ωB97M-V//ωB97X-D3(BJ) run on gas-phase dissociation SiCl3(NMe2)⁻ → SiCl2(NMe2)⁻ + Cl (remark: not checked against measurements) finished: D(0 K) = 2.60 eV
ωB97M-V//ωB97X-D3(BJ) run on dissociation of gaseous BCl2(AsH3)⁺ into BCl(AsH3) and Cl⁺ (remark: not checked against measurements; a ligand is only loosely held, with no true bond) finished: D(0 K) = 10.84 eV
ωB97M-V//ωB97X-D3(BJ) run on gas-phase dissociation SeCl(NMe2)⁻ (in loosely held pieces) → Se(NMe2) + Cl⁻ (remark: not checked against measurements) finished: D(0 K) = 0.61 eV
ωB97M-V//ωB97X-D3(BJ) run on gas-phase reaction GaCl2⁻ → GaCl + Cl⁻ (remark: not checked against measurements) finished: D(0 K) = 1.50 eV
ωB97M-V//ωB97X-D3(BJ) run on gas-phase dissociation Cu(acac)(PF3)⁻ → Cu(PF3) + acac⁻, acac: acetylacetonato (remark: not checked against measurements) finished: D(0 K) = 2.03 eV
ωB97M-V//ωB97X-D3(BJ) run on the gas-phase dissociation C2F5COF⁺ → CF2CFO + CF3⁺, parent molecule: pentafluoropropionyl fluoride (remark: not checked against measurements) finished: D(0 K) = 0.50 eV
ωB97M-V//ωB97X-D3(BJ) run on gas-phase dissociation GeCl3(OMe)⁻ → GeCl2(OMe) + Cl⁻ (remark: not checked against measurements) finished: D(0 K) = 1.92 eV
ωB97M-V//ωB97X-D3(BJ) run on gas-phase reaction AsH2I⁻ → AsH2 + I⁻ (remark: not checked against measurements) finished: D(0 K) = 0.34 eV
ωB97M-V//ωB97X-D3(BJ) run on removal of one neutral oxygen atom from OsO4⁺ in vacuum to leave OsO3⁺ (remark: not checked against measurements; the double hybrid and the other functionals disagree) finished: D(0 K) = 3.03 eV
ωB97M-V//ωB97X-D3(BJ) run on the gas-phase dissociation Co(O)H⁺ (rearranged) → CoO + H⁺ (remark: not checked against measurements; unsure, as CCSD(T) disagrees) finished: D(0 K) = 9.49 eV
ωB97M-V//ωB97X-D3(BJ) run on the gas-phase dissociation Fe(CO)4(CNMe)⁺ → Fe(CO)3(CNMe) + CO⁺, CNMe: methyl isocyanide (remark: not checked against measurements; the double hybrid and the other functionals disagree; far from the other functionals; a ground state's spin is unsure) finished: D(0 K) = 9.03 eV
ωB97M-V//ωB97X-D3(BJ) run on gas-phase dissociation InMe2(SiH3)⁻ → InMe(SiH3)⁻ + CH3 (remark: not checked against measurements) finished: D(0 K) = 1.70 eV
ωB97M-V//ωB97X-D3(BJ) run on gas-phase dissociation AlH(SiMe3)⁻ → AlH⁻ + SiMe3 (remark: not checked against measurements) finished: D(0 K) = 2.62 eV
ωB97M-V//ωB97X-D3(BJ) run on gas-phase dissociation Ru(allyl)I(CO)3⁺ → Ru(allyl)(CO)3⁺ + I (remark: not checked against measurements) finished: D(0 K) = 1.10 eV
ωB97M-V//ωB97X-D3(BJ) run on gas-phase dissociation Si(OH)(OEt)2⁺ → Si(OH)(OEt)⁺ + OEt (remark: not checked against measurements; a structure keeps a stray imaginary mode) finished: D(0 K) = 5.35 eV
ωB97M-V//ωB97X-D3(BJ) run on gas-phase dissociation InMe(NH2)⁺ → In(NH2) + CH3⁺ (remark: not checked against measurements) finished: D(0 K) = 4.35 eV